First-principles data

Task: estimate the HSE06@PBE result for a freestanding sheet of HfS3 (#11) (1 layer).
Answer: ionization potential (IP) 6.45 eV

Q: What does DFT (LDA) give for a neutral vacancy on the Nb sublattice in MoNbTe4 (#187) (24-atom cell)?
A: The DOS near EF (about ±0.4 eV) is 0.343 states/eV per atom.

Q: What does DFT (r2SCAN) give for an I substitutional on Se in NaCrSe2 (#166) (1 in 14)?
A: The total spin magnetic moment of the cell is 22 μ_B and the highest spin moment of any atom is 3.156 μ_B.

Q: What does DFT (LDA) give for a neutral Si vacancy in willemite-II Si3N4 (I-43d) (28-atom cell, Si-rich) (remark: doubtful: it includes the strain energy of another functional's geometry)?
A: The E_f is 11.39 eV.

Q: What does WC give for ordered In0.5Ga0.5Sb (11-20) (#156) (8.9 Å film)?
A: The ionization potential (IP) is 4.67 eV.

Task: estimate the PBEsol+D3 result for a freestanding sheet of Sb2Se3 (#62) (2 layers).
Answer: cleavage energy 0.69 J/m²

Task: estimate the DFT (LDA) result for HfSn2GeO8 (#2).
Answer: formation energy from the elements -2.49 eV atom⁻¹

Q: What does DFT-PBEsol give for theta-TaN?
A: The DOS near EF (about ±0.4 eV) is 0.058 states/eV per atom.

Task: estimate the MACE-MPA-0 (machine-learned potential) result for ordered Ba0.5Sr0.5Ti0.5Hf0.5O3 (100) (#82) (11.4 Å film).
Answer: E_surf 1.02 J/m²

Q: What does DFT-PBEsol give for O3-NaScO2 (11-20) (7.9 Å film)?
A: The average nearest-neighbor distance ⟨dNN⟩ is 2.111 Å, the slab thickness d between the centres of the outermost atoms is 6.364 Å and the shortest interatomic distance is 1.990 Å.

Q: What does DFT (LDA) give for the (110) surface of B2 ScRh (Pm-3m) (6.8 Å film)?
A: The theoretical energy band gap is 0.00 eV.
When bulk ScRh (CsCl type, Pm-3m) is measured, the band gap is 0 eV (a metal, no gap).

Task: estimate the MACE-MPA-0+D3(BJ) (machine-learned potential) result for a freestanding sheet of BiSbTe3 (#160) (1 layer).
Answer: formation energy from the elements -0.10 eV atom⁻¹

Task: estimate the DFT (r2SCAN) result for a freestanding sheet of CdCl2-type NiCl2 (3 layers).
Answer: ionization potential (IP) 7.21 eV

Q: What does DFT (r2SCAN) give for Nb2TaCN2 (#38)?
A: The volume per atom is 11.0 Å3/atom.

Q: What does DFT-PBE give for MgSiO3 (R3c)?
A: The formation energy from the elements is -2.54 eV atom⁻¹.
In the lab, MgSiO3 (enstatite, Pbca) shows a formation enthalpy of -1545.6 kJ/mol (298 K, assessed for consistency with phase equilibria).

Task: estimate the DFT (LDA) result for PbSeO3 (#11) (remark: doubtful: it includes the strain energy of another functional's geometry).
Answer: formation energy from the elements -1.28 eV atom⁻¹
In experiments on it, the formation enthalpy is -537.6 kJ/mol (monoclinic, 298 K).